Compound  System  Functional  Remark  Log10 of the net rate per site in s⁻¹, ignoring competing reactions (150 °C)  Log10 of the net rate per site in s⁻¹, ignoring competing reactions (250 °C)  Log10 of the net rate per site in s⁻¹, ignoring competing reactions (350 °C)
amorphous HfO2 with 6.7 OH per nm²  reaction O-H* + Hf(NMe2)4 → O-Hf(NMe2)3* + HNMe2 (Hf(NMe2)4 = tetrakis(dimethylamido)hafnium) at a full inhibitor layer of pivalic acid (bound by tBuCOOH + OH* → C5H9O2* + H2O; 3.3 per nm²), 1.19 nm² cell, gas at 10 Pa  transition-state theory on rev-vdW-DF2//r2SCAN+rVV10  not checked against measurements; a surface atom is drawn up, over an unknown barrier; an unconfirmed saddle; one patch of a glass that a learned potential made; with estimated vibrations  -29.4  -24.9  -21.7
amorphous SiO2 with 4.1 OH per nm²  reaction [CH2O3S]H* + RuO4 → [CH2O3S]ORuO2(OH)* at a full inhibitor layer of methanesulfonic acid (bound by MeSO3H + OH* → CH3SO3* + H2O; 3.4 per nm²), less one molecule per cell,, 1.45 nm² cell, gas at 10 Pa  transition-state theory on r2SCAN+rVV10  not checked against measurements; an unconfirmed saddle; one patch of a glass that a learned potential made; the slab has a lower form; with estimated vibrations  -9.9  -8.0  -6.8